AgBiO2 [P21/m, no. 11] / vdW-DF3-opt2 / calculated density: 8.10 g/cm3 / formation energy with respect to competing phases: 13 meV atom⁻¹
Pd7Cu [Fm-3m] / r2SCAN meta-GGA / calculated density: 11.53 g/cm3 / formation energy with respect to competing phases: 0 meV atom⁻¹ / cohesive energy: 4.10 eV per atom / N(EF): 1.20 per eV per atom
LaHTe [P-6m2, no. 187] / HSE06 hybrid DFT / calculated smallest direct gap: 2.89 eV
Zr3In2N [P4132] / r2SCAN meta-GGA / calculated density: 7.84 g/cm3 / formation energy with respect to competing phases: 102 meV atom⁻¹ / cohesive energy: 5.30 eV per atom / N(EF): 0.59 per eV per atom
Ba2Tl [I4/mmm, no. 139] / vdW-DF3-opt2 / net spin moment: 0.00 μ_B/atom
VBO4 [I-4] / GW (G₀W₀@r2SCAN) / calculated Eg: 5.30 eV
Mg2CdWO6 [R3] / HSE06 hybrid DFT / calculated smallest direct gap: 4.39 eV
Th2HfB6C3 [P6/mmm, no. 191] / r2SCAN meta-GGA / calculated Eg: 0.00 eV
Cu2MgSiSe2S2 [C2, no. 5] / ensemble Monte Carlo (on r2SCAN's valleys corrected by HSE06) / electron drift velocity reduction from E_peak to 2E_peak: 30 % / electron peak velocity v_peak: 1.52 10⁷ cm/s / electric field to reach 90% of the maximum electron drift velocity: 32 kV/cm / electron mobility parallel to the electric field (Monte Carlo): 690 cm²/Vs / field E_peak of maximum electron drift velocity: 47 kV/cm / average energy per electron in an electric field of 100 kV/cm: 0.368 eV
Gd3BiO3 [C2/m], (10-2) surface / r2SCAN meta-GGA / γ_surf: 0.76 J/m^2
Ni4Zn3Si [Im-3m] / r2SCAN meta-GGA / E_f: -0.31 eV per atom
ordered MgTe0.75Se0.25 [P-4m2, no. 115] / an optimally tuned hybrid (PBE-based, with a spin-orbit correction) / calculated band gap indirectness (E_dir − Eg) from the optimally tuned hybrid: 0.00 eV
BiAl(BO3)2 [R-3, no. 148] / r2SCAN meta-GGA / cell volume per atom: 10.2 A^3/atom
Pd2AgGa [P4/mmm] / r2SCAN meta-GGA / r2SCAN square-wire resistivity ρ (w = 8 nm, T = 300 K): 16.8 micro-ohm cm
Pb4SiS6 [Cc, no. 9] / HSE06, with r2SCAN's spin-orbit correction / calculated photodiode band gap: 1.83 eV
Y3BiTe3 [P21/m, no. 11] / r2SCAN+rVV10 / bulk modulus K: 41 GPa